First-principles data

CsC2N5 in C2/c, (001) surface, 9.0 Å film / r2SCAN / electron affinity: 1.99 eV
Li2HCl in R-3m, (11-20) face, slab thickness = 5.0 Å / HSE06@PBE / electron affinity: 1.50 eV
In3Ga3SSe5 in Cm, two-dimensional (2D) nanosheet, 2 layers thick / HISS (remark: doubtful) / electron affinity: 3.93 eV
HgTeSe2, two-dimensional (2D) nanosheet / LDA / electron affinity: 4.20 eV
strontium tellurate (SrTeO4) in P2/c, (010) face, slab thickness = 12.1 Å / HISS+SOC / electron affinity: 2.50 eV
Sr2SeBr2 in R-3m, sheet, 3 layers / vdW-DF-C09 / electron affinity: 3.19 eV
In4AlPAs4 in I-4m2, (100) face, slab thickness = 6.3 Å / PBEsol / electron affinity: 4.72 eV
cesium yttrium cadmium bromide (CsYCdBr6) in P312, (11-20) face, slab thickness = 3.6 Å / HSE06 / electron affinity: 2.45 eV
BaCaZnP2 in Cmc21, (100) surface, 4.2 Å film / HSE06 / electron affinity: 1.38 eV
barium platinum arsenide (Ba6PtAs2) in C2/m, (010) face, slab thickness = 4.6 Å / rMS-RPBEl / electron affinity: 1.91 eV
Sc2CF2, two-dimensional (2D) nanosheet / HSE12 / electron affinity: 3.20 eV
ordered LiBr0.5I0.5 in I-42d, (110) face, slab thickness = 6.4 Å / r2SCAN+D4 / electron affinity: 1.59 eV
Cs2LiFeCl6 in Fm-3m, (110) surface, 10.6 Å film / r2SCAN+rVV10 (remark: not the ground state) / electron affinity: 5.88 eV
potassium lithium sulfide (KLiS), thin film exposing the (100) face, thickness of about 13 Å, with substitution of the outermost K by Na / PBEsol / electron affinity: 2.03 eV
MgNb2S4 in Pnnm, (100) surface, 5.7 Å film / r2SCAN / electron affinity: 3.70 eV
ordered In0.2Al0.8P in I-4, (100) face, slab thickness = 4.4 Å / r2SCAN+D3(BJ)-ATM / electron affinity: 4.79 eV